1. dissociation of adsorbed CHC into adsorbed C2 and H on Rh(100): rev-vdW-DF2 C-H distance in the transition state (breaking bond) 1.63 Å, magnitude of the transition state's imaginary frequency (rigid slab) 803 cm-1, net Bader charge on the adsorbate in the transition state -0.53 e, zero-point correction to the forward barrier -0.13 eV
2. GaN(0001) with three Cl for every four top Ga atoms, ligand transfer Cl* + Hacac → acac* + HCl, which hands acac to a top Ga atom (originally bonded to 3 N and 2 Cl), 1.05 nm² cell: r2SCAN+rVV10 (remark: not checked against measurements; the polar slab has an unscreened field) adsorption energy before reaction (negative if bound) -0.45 eV
3. GeSe2 with an amorphous structure, reaction Ge-Se + H2O → Ge-OH + H-Se of one molecule with one Ge-Se bond, at one 2.39 Å bond picked as typical, with the attacked Ge bonded to 4 Se, and the leaving Se to 2 Ge at an angle of 78° to the bond: r2SCAN+rVV10 (remark: not checked against measurements; a learned potential made the glass) energy of the molecule beside the bond before it reacts (relative to the free gas and the empty glass) -0.40 eV
4. MeOH adsorbed on bare tetragonal SrTiO3(001), TiO2-ended, coverage 0.83 per nm², intact: rev-vdW-DF2//r2SCAN+rVV10 (remark: the real surface's reconstruction is left out) adsorption energy (negative if bound) -0.98 eV
5. clean InP(110) slab, N atom (in C6H18N3Ti; bonded to 2 C and Ti; one of 2 alike) of the adsorbed product of the step Ti(NMe2)4 → Ti(NMe2)3* + NMe2*, coverage 0.68 per nm²: HSE06 ΔSCF on r2SCAN+rVV10 geometries (remark: not checked against measurements; the product may have lower forms) core-level N 1s binding-energy shift (relative to N bonded to 2 C and Ti in gaseous Ti(NMe2)4) 0.55 eV
6. reaction Si3H8* → SiH3SiHSiH3* + H* on Si-terminated Mo3Si(110) precovered with 3.7 N(CH3)2 per nm², 1.35 nm² cell: harmonic transition-state theory on rev-vdW-DF2 (remark: this method missed its lab check on clean surfaces' barriers; the layer rearranges into a higher form than its reference, and a lower one may exist; an adsorbate has partly split; the search may have missed a lower arrangement of the layer) log10 of the forward rate constant in s⁻¹ (200 °C) 12.7, log10 of the forward rate constant in s⁻¹ (300 °C) 12.8, log10 of the forward rate constant in s⁻¹ (400 °C) 12.9, log10 of the backward rate constant in s⁻¹ (300 °C, per site at unit coverages) 8.5
7. Hf–O bond cleavage in the hafnium silicate cluster model Hf(OSiH3)2(OH)–OSiH3 by HF with H3O⁺ in aqueous solution, 3 further explicit waters, etchant at 1 mol/L, its parts already together, a second alternative to the lowest path found, a path on which the metal first binds the new group: PBE0-D3(BJ)/SMD//B3LYP-D4 (remark: this method missed its lab check; the metal has fewer neighbors than in many solids, so may react far more easily than its film; the metal may hold too few waters; ωB97M-V's barriers on metals are below measured ones; forms with a further bridge, which can be much lower, were left out) Gibbs energy barrier at 25 °C (largest rise from the reactants or any minimum reached first) 37.2 kJ/mol
8. glassy Ga2O3, Ga atom (with a share of the trapped electrons; neighbours O at 1.87, 1.89 and 1.96 Å; nearest metal Ga at 2.49 Å; 1.41 Å from the defect) at an O vacancy (charge 0; the missing O was bonded to 2 Ga; nearest metals Ga at 1.4 Å, Ga at 1.6 Å, Ga at 2.7 Å, Ga at 3.6 Å and Ga at 3.6 Å): LAK on r2SCAN geometries (remark: such values missed their lab check; a learned potential made the glass) quadrupole coupling C_Q of ⁷¹Ga 25.1 MHz, field-gradient asymmetry η 0.63